First-principles data

When a neutral O interstitial defect (O_i) in Zr3Ta5C8 (space group Cm) (48-atom cell) is calculated with r2SCAN, the DOS within ~0.4 eV of EF is 0.256 states/eV per atom.
When Cl substituting for S (site 1 of 2) in Zn4S2SeTe (space group Pm) (under -2.4% of biaxial strain in the (001) plane ({10-10} on the underlying hexagonal axes), 1 in 8) is calculated with MACE-MPA-0+D3(BJ) (machine-learned potential), the substitution energy is 0.36 eV.
When a neutral Al vacancy (V_Al) (next to 6 Al, 3 Cr and 3 Ti) in Ti3CrAl2C2 (space group P3m1) (32-atom cell, from the pure elements) is calculated with HSE06 (remark: doubtful: it includes the strain energy of another functional's geometry), the formation enthalpy is 0.60 eV.
We ran rVV10 on N at the O position (N_O) in H3OBr (space group R3m) (1 in 9) and found that its total magnetic moment per cell is 1 μB.